When R-3m KLaTe2(11-20) on P3221 SiO2(10-11), fit 3 is calculated with r2SCAN+rVV10 with HSE06 band edges, the conduction band offset (KLaTe$_{2}$ relative to SiO$_{2}$) is -2.26 eV.
When Pt(111) on top of LaGa$_{2}$(0001) is calculated with r2SCAN+rVV10, the work of separation is 4.19 J m⁻², the closest atomic contact across the interface is 2.67 Å and the contact potential V$_{c}$ is 2.40 eV.
We ran r2SCAN+rVV10 on Ta$_{2}$O$_{5}$(100) on top of InGaZnO$_{4}$(11$\bar{2}$0) and found that its work of separation is 1.06 J m⁻², its closest atomic contact across the interface is 1.98 Å and its potential step due to the interface dipole is 1.21 eV.
We ran r2SCAN+rVV10 on Au(111) on top of SrMg$_{2}$As$_{2}$(10$\bar{1}$1), coincidence cell 3 (remark: this method failed a lab check: work of separation) and found that its work of separation is 1.18 J m⁻².
When Nb$_{2}$AlC(0001) on an YCuS$_{2}$(100) substrate is calculated with r2SCAN+rVV10 with HSE06 band edges (remark: this method failed a lab check: a barrier's change between two metals on one substrate), the electron injection barrier is 0.656 eV and the hole injection barrier is 2.00 eV.
We ran r2SCAN+rVV10 with HSE06 band edges on a LaAsTe(101)/Cu$_{2}$CdSiTe$_{4}$(001) stack and found that its valence band offset (LaAsTe relative to Cu$_{2}$CdSiTe$_{4}$) is 0.130 eV and its conduction band offset (LaAsTe relative to Cu$_{2}$CdSiTe$_{4}$) is -0.555 eV.
We ran r2SCAN+rVV10 on Hf$_{3}$AlN(010) on top of RbBr(100) (remark: this method failed a lab check: work of separation) and found that its work of separation is 0.447 J m⁻².
When IrSi(101) on top of MgO(100) is calculated with r2SCAN+rVV10, the closest atomic contact across the interface is 1.75 Å and the potential step due to the interface dipole is 2.09 eV.